a collision-limit estimate on PBE0-D3(BJ) gives the gas-phase reaction Nb(iPr)Cl4 → NbCl4 + iPr (remark: not checked against measurements) a log10 of the upper limit to the high-pressure-limit rate constant (s⁻¹) at 200 °C of 5.0, a log10 of the upper limit to the high-pressure-limit rate constant (s⁻¹) at 300 °C of 7.5 and a log10 of the upper limit to the high-pressure-limit rate constant (s⁻¹) at 400 °C of 9.2. a collision-limit estimate on r2SCAN-D4//PBE0-D3(BJ) predicts that the gas-phase reaction TiCl3Br → TiCl3 + Br (remark: not checked against measurements) has a log10 of the upper limit to the high-pressure-limit rate constant (s⁻¹) at 200 °C of -20.6, a log10 of the upper limit to the high-pressure-limit rate constant (s⁻¹) at 300 °C of -14.1 and a log10 of the upper limit to the high-pressure-limit rate constant (s⁻¹) at 400 °C of -9.5. a collision-limit estimate on CCSD(T)//PBE0-D3(BJ) gives the gas-phase reaction AsBr3 → AsBr2 + Br (remark: not checked against measurements) a log10 of the upper limit to the high-pressure-limit rate constant (s⁻¹) at 200 °C of -9.5, a log10 of the upper limit to the high-pressure-limit rate constant (s⁻¹) at 300 °C of -4.9 and a log10 of the upper limit to the high-pressure-limit rate constant (s⁻¹) at 400 °C of -1.6. a collision-limit estimate on ωB97M(2)//PBE0-D3(BJ) predicts that the gas-phase reaction GeMe3(Me-amd) → GeMe2(Me-amd) + Me (Me-amd: N,N'-dimethylacetamidinato) (remark: not checked against measurements) has a log10 of the upper limit to the high-pressure-limit rate constant (s⁻¹) at 200 °C of -18.6, a log10 of the upper limit to the high-pressure-limit rate constant (s⁻¹) at 300 °C of -12.0 and a log10 of the upper limit to the high-pressure-limit rate constant (s⁻¹) at 400 °C of -7.5. a collision-limit estimate on ωB97M-V//PBE0-D3(BJ) predicts that the gas-phase reaction Sc(tBu)Cl2 → ScCl2 + tBu (remark: not checked against measurements) has a log10 of the upper limit to the high-pressure-limit rate constant (s⁻¹) at 200 °C of -7.9, a log10 of the upper limit to the high-pressure-limit rate constant (s⁻¹) at 300 °C of -3.1 and a log10 of the upper limit to the high-pressure-limit rate constant (s⁻¹) at 400 °C of 0.2. a collision-limit estimate on ωB97M-V//PBE0-D3(BJ) predicts that the gas-phase reaction Ni(nacnac)2 → Ni(nacnac) + nacnac (nacnac: N,N'-dimethyl-2,4-pentanediiminato) (remark: not checked against measurements) has a log10 of the upper limit to the high-pressure-limit rate constant (s⁻¹) at 200 °C of -18.8, a log10 of the upper limit to the high-pressure-limit rate constant (s⁻¹) at 300 °C of -11.9 and a log10 of the upper limit to the high-pressure-limit rate constant (s⁻¹) at 400 °C of -7.0. a collision-limit estimate on r2SCAN-D4//PBE0-D3(BJ) predicts that the gas-phase reaction Hf(SMe)4 → Hf(SMe)3 + SMe (remark: not checked against measurements) has a log10 of the upper limit to the high-pressure-limit rate constant (s⁻¹) at 200 °C of -22.2, a log10 of the upper limit to the high-pressure-limit rate constant (s⁻¹) at 300 °C of -15.0 and a log10 of the upper limit to the high-pressure-limit rate constant (s⁻¹) at 400 °C of -9.9. a collision-limit estimate on ωB97M-V//PBE0-D3(BJ) gives the gas-phase reaction SeMe(NH2) → SeMe + NH2 (remark: not checked against measurements) a log10 of the upper limit to the high-pressure-limit rate constant (s⁻¹) at 200 °C of -8.4, a log10 of the upper limit to the high-pressure-limit rate constant (s⁻¹) at 300 °C of -3.9 and a log10 of the upper limit to the high-pressure-limit rate constant (s⁻¹) at 400 °C of -0.7. a collision-limit estimate on r2SCAN-D4//PBE0-D3(BJ) gives the gas-phase reaction In(OMe)3 → In(OMe)2 + OMe (remark: not checked against measurements) a log10 of the upper limit to the high-pressure-limit rate constant (s⁻¹) at 200 °C of -8.1, a log10 of the upper limit to the high-pressure-limit rate constant (s⁻¹) at 300 °C of -3.4 and a log10 of the upper limit to the high-pressure-limit rate constant (s⁻¹) at 400 °C of -0.1. a collision-limit estimate on r2SCAN-D4//PBE0-D3(BJ) predicts that the gas-phase reaction Cu(hfac)(vtms) → Cu(hfac) + SiMe3(vinyl) (hfac: hexafluoroacetylacetonato, vtms: vinyltrimethylsilane) (remark: not checked against measurements) has a log10 of the upper limit to the high-pressure-limit rate constant (s⁻¹) at 200 °C of -4.1, a log10 of the upper limit to the high-pressure-limit rate constant (s⁻¹) at 300 °C of 0.1 and a log10 of the upper limit to the high-pressure-limit rate constant (s⁻¹) at 400 °C of 3.0. a collision-limit estimate on ωB97M(2)//PBE0-D3(BJ) predicts that the gas-phase reaction TaCl3 → TaCl2 + Cl (remark: not checked against measurements; a ground state's spin is unsure) has a log10 of the upper limit to the high-pressure-limit rate constant (s⁻¹) at 200 °C of -34.5, a log10 of the upper limit to the high-pressure-limit rate constant (s⁻¹) at 300 °C of -25.6 and a log10 of the upper limit to the high-pressure-limit rate constant (s⁻¹) at 400 °C of -19.3. a collision-limit estimate on PBE0-D3(BJ) gives the gas-phase reaction [Cu(NH2)]2 → 2 Cu(NH2) (remark: not checked against measurements) a log10 of the upper limit to the high-pressure-limit rate constant (s⁻¹) at 200 °C of -7.0, a log10 of the upper limit to the high-pressure-limit rate constant (s⁻¹) at 300 °C of -2.6 and a log10 of the upper limit to the high-pressure-limit rate constant (s⁻¹) at 400 °C of 0.5. a collision-limit estimate on r2SCAN-D4//PBE0-D3(BJ) gives the gas-phase reaction SiCl(OiPr)3 → Si(OiPr)3 + Cl (remark: not checked against measurements) a log10 of the upper limit to the high-pressure-limit rate constant (s⁻¹) at 200 °C of -36.9, a log10 of the upper limit to the high-pressure-limit rate constant (s⁻¹) at 300 °C of -27.4 and a log10 of the upper limit to the high-pressure-limit rate constant (s⁻¹) at 400 °C of -20.7. a collision-limit estimate on ωB97M(2)//PBE0-D3(BJ) gives the gas-phase reaction Ga(SH)3 → Ga(SH)2 + SH (remark: not checked against measurements) a log10 of the upper limit to the high-pressure-limit rate constant (s⁻¹) at 200 °C of -19.7, a log10 of the upper limit to the high-pressure-limit rate constant (s⁻¹) at 300 °C of -13.2 and a log10 of the upper limit to the high-pressure-limit rate constant (s⁻¹) at 400 °C of -8.6. a collision-limit estimate on ωB97M-V//PBE0-D3(BJ) gives the gas-phase reaction CrO2(NMe2)2 → CrO2(NMe2) + NMe2 (remark: not checked against measurements; unsure, as CCSD(T) disagrees) a log10 of the upper limit to the high-pressure-limit rate constant (s⁻¹) at 200 °C of -2.5, a log10 of the upper limit to the high-pressure-limit rate constant (s⁻¹) at 300 °C of 1.5 and a log10 of the upper limit to the high-pressure-limit rate constant (s⁻¹) at 400 °C of 4.2. a collision-limit estimate on CCSD(T)//PBE0-D3(BJ) gives the gas-phase reaction InBr3(NMe3) → InBr3 + NMe3 (remark: not checked against measurements) a log10 of the upper limit to the high-pressure-limit rate constant (s⁻¹) at 200 °C of 2.3, a log10 of the upper limit to the high-pressure-limit rate constant (s⁻¹) at 300 °C of 5.2 and a log10 of the upper limit to the high-pressure-limit rate constant (s⁻¹) at 400 °C of 7.2. a collision-limit estimate on PBE0-D3(BJ) predicts that the gas-phase reaction ZrCl2(NH2)2 → ZrCl(NH2)2 + Cl (remark: not checked against measurements) has a log10 of the upper limit to the high-pressure-limit rate constant (s⁻¹) at 200 °C of -37.4, a log10 of the upper limit to the high-pressure-limit rate constant (s⁻¹) at 300 °C of -28.0 and a log10 of the upper limit to the high-pressure-limit rate constant (s⁻¹) at 400 °C of -21.4. a collision-limit estimate on r2SCAN-D4//PBE0-D3(BJ) gives the gas-phase reaction S(OH)2 → S(OH) + OH (remark: not checked against measurements) a log10 of the upper limit to the high-pressure-limit rate constant (s⁻¹) at 200 °C of -14.9, a log10 of the upper limit to the high-pressure-limit rate constant (s⁻¹) at 300 °C of -9.2 and a log10 of the upper limit to the high-pressure-limit rate constant (s⁻¹) at 400 °C of -5.2. a collision-limit estimate on PBE0-D3(BJ) predicts that the gas-phase reaction TeF → Te + F (remark: not checked against measurements; spin-orbit coupling is treated only roughly) has a log10 of the upper limit to the high-pressure-limit rate constant (s⁻¹) at 200 °C of -22.2, a log10 of the upper limit to the high-pressure-limit rate constant (s⁻¹) at 300 °C of -15.7 and a log10 of the upper limit to the high-pressure-limit rate constant (s⁻¹) at 400 °C of -11.1. a collision-limit estimate on PBE0-D3(BJ) predicts that the gas-phase reaction MgI → Mg + I (remark: not checked against measurements) has a log10 of the upper limit to the high-pressure-limit rate constant (s⁻¹) at 200 °C of -8.0, a log10 of the upper limit to the high-pressure-limit rate constant (s⁻¹) at 300 °C of -4.2 and a log10 of the upper limit to the high-pressure-limit rate constant (s⁻¹) at 400 °C of -1.5. a collision-limit estimate on PBE0-D3(BJ) predicts that the gas-phase reaction Si2H6 → SiH3 + SiH3 (remark: not checked against measurements) has a log10 of the upper limit to the high-pressure-limit rate constant (s⁻¹) at 200 °C of -16.3, a log10 of the upper limit to the high-pressure-limit rate constant (s⁻¹) at 300 °C of -10.3 and a log10 of the upper limit to the high-pressure-limit rate constant (s⁻¹) at 400 °C of -6.2. a collision-limit estimate on ωB97M-V//PBE0-D3(BJ) gives the gas-phase reaction Zr(NMe2)3(iPr-amd) → Zr(NMe2)3 + iPr-amd (iPr-amd: N,N'-diisopropylacetamidinato) (remark: not checked against measurements) a log10 of the upper limit to the high-pressure-limit rate constant (s⁻¹) at 200 °C of -29.7, a log10 of the upper limit to the high-pressure-limit rate constant (s⁻¹) at 300 °C of -20.8 and a log10 of the upper limit to the high-pressure-limit rate constant (s⁻¹) at 400 °C of -14.6. a collision-limit estimate on CCSD(T)//PBE0-D3(BJ) gives the gas-phase reaction AlHBr2 → AlBr2 + H (remark: not checked against measurements) a log10 of the upper limit to the high-pressure-limit rate constant (s⁻¹) at 200 °C of -21.7, a log10 of the upper limit to the high-pressure-limit rate constant (s⁻¹) at 300 °C of -15.0 and a log10 of the upper limit to the high-pressure-limit rate constant (s⁻¹) at 400 °C of -10.3. a collision-limit estimate on r2SCAN-D4//PBE0-D3(BJ) gives the gas-phase reaction TaFCl4 → TaFCl3 + Cl (remark: not checked against measurements) a log10 of the upper limit to the high-pressure-limit rate constant (s⁻¹) at 200 °C of -24.6, a log10 of the upper limit to the high-pressure-limit rate constant (s⁻¹) at 300 °C of -17.2 and a log10 of the upper limit to the high-pressure-limit rate constant (s⁻¹) at 400 °C of -12.0.